Calculated properties

Calculations on Zr2RuVN4 in P3m1 with TPSS yield an electronic density of states near the Fermi level (within about 0.2 eV) of 0.566 states/eV per atom.